Calculated properties

Compound, System, Theory, Remark, Log10 of the prefactor of the reaction from the adsorbed state in s⁻¹ (250 °C), Log10 of the rate constant of the reaction from the adsorbed state in s⁻¹ (250 °C)
methylated amorphous SiO2 with 2.8 Si-CH3/nm² and 1.4 OH/nm² (model of SiOCH), "reaction O-H* + RuCpEt(CO)2 → O-Ru(C5H5)(CO)2* + C2H6 (RuCpEt(CO)2 = dicarbonyl(cyclopentadienyl)(ethyl)ruthenium), 1.45 nm² cell, gas at 10 Pa", transition-state theory on r2SCAN+rVV10, this method missed its lab check on sticking probabilities; a lower path may exist; one patch of a glass that a learned potential made; the slab may have a lower form; with estimated vibrations, 13.1, -1.5